Calculated properties

chalcopyrite InLiTe₂ by HSE06 => theoretical minimum direct band gap 2.26 eV [experiment: band gap = 1.46 eV (chalcopyrite)]
hexagonal Li₂O₂ by an optimally tuned hybrid (PBE-based) => min. direct gap minus Eg (optimally tuned hybrid DFT) 0.00 eV, tuned short-range exact-exchange admixture 42.8 %, spread Ω of the Wannier function used in the optimal tuning 1.65 Å²
Ni₂₀Fe₂Mn₃Sc₅ [No. 5] by r²SCAN => formation energy from the elements -0.32 eV atom⁻¹
CuF₃ [No. 167] by r2SCANh => theoretical bandgap energy 3.23 eV
ZrTiF6 [Fm-3m] by r²SCAN => magnetization M 0.00 μB/atom
Cs₂Si₂S₅ [No. 215] by PBE => magnetization M 0.00 μB/atom
ReVO₆ [No. 8] by HSE06 => theoretical minimum direct band gap 2.90 eV
MoNaClF₃ [No. 9] by r²SCAN => magnetization M 0.00 μB/atom
Zn₂MgPr [No. 225] by PBE => volume 21.6 A^3/atom
MnBaAs₂ [No. 63] by the learned potential PET-OMATPES, at its own relaxed structure and not DFT's => mean atomic volume of the MLFF-optimized structure 26.21 A^3/atom, E_f (MLIP energies, MLIP-relaxed geometries) -0.928 eV atom⁻¹, ΔE_MLIP vs. competing phases (all phases MLIP-relaxed) 23 meV atom⁻¹
Cs2BiAuF6 [Fm-3m] by DD-r2SCANH with spin-orbit coupling => theoretical bandgap energy 3.88 eV
BeFeSi [No. 153] by r²SCAN => theoretical bandgap energy 0.54 eV
HfTiO4 [P21] by r²SCAN => rigidity modulus 106 GPa, Young's modulus (Y) 271 GPa
alpha-SnS [Pnma] by GW (G₀W₀@r2SCAN) => theoretical bandgap energy 1.57 eV [experiment: band gap = 1.1 eV]
(C₁₂H₈Cl)Cl [No. 2] by HSE06+D3 => theoretical minimum direct band gap 3.58 eV, mass density 1.57 g/cc
Fe₃Na₂O₆ [No. 12] by r²SCAN => volume 11.3 A^3/atom
CsOH·2H2O [P4mm] by r2SCAN+rVV10 => mass density 3.18 g/cc, E_hull (compound itself excluded from the hull) 5 meV atom⁻¹, atomization energy per atom 3.59 eV atom⁻¹
CaSr₃SiI₄ [No. 12] by HSE06 => theoretical bandgap energy 0.86 eV
RuNaRb₂Br₆ [No. 164] by r²SCAN => formation energy from the elements -1.34 eV atom⁻¹
AgIrTe2 [Fd-3m] by r²SCAN => bulk modulus 82 GPa
BeLiN [No. 14] by r2SCANh => magnetization M 0.00 μB/atom
Fe₃Rb₂Te₄ [No. 3] by r2SCAN+rVV10 => volume 29.8 A^3/atom
PbCsAsO₄ [No. 62], compare: structure by RPBE => RPBE band gap 3.06 eV
TcBa₂NaH₆ [No. 225] by HSE06 => theoretical minimum direct band gap 2.43 eV
GeAs₂Te₄ [No. 12] by vdW-DF3-opt2 => formation energy from the elements -0.01 eV atom⁻¹
Ga₂P₃O₉F₃ [No. 1] by PBE => theoretical bandgap energy 4.53 eV
Mn₂YB₂ [No. 139], no spin by r²SCAN => formation energy from the elements -0.19 eV atom⁻¹
SnSe [No. 164] by r2SCAN+rVV10 => mass density 5.41 g/cc, E_hull (compound itself excluded from the hull) 104 meV atom⁻¹, atomization energy per atom 3.46 eV atom⁻¹, total density of states (TDOS) at EF 0.08 per eV per atom [experiment: SnSe (Pnma): cohesive energy = 619 kJ/mol (heats of formation); SnSe (orthorhombic, Pnma): density = 6.179 g/cm³ (300 K)]
CaLiSb [No. 62] by diffusion Monte Carlo on cohesion (with LDA's fixed nodes) => cohesive energy E_coh from diffusion quantum Monte Carlo 3.11 eV atom⁻¹
K₂Na₂O₃ [No. 187] by HSE06 => volume 16.3 A^3/atom
Ta₃GeC [No. 63] by PBE => formation energy from the elements -0.51 eV atom⁻¹
GaBiO₃ [No. 8], gap: HSE06, wavelength: 589, thickness: 500 by r2SCAN+rVV10 with independent particles and HSE06's gap, at 589 nm => n at 589 nm (for ħω < direct Eg) 2.31, Δn at 589 nm (for hν < direct Eg) 0.154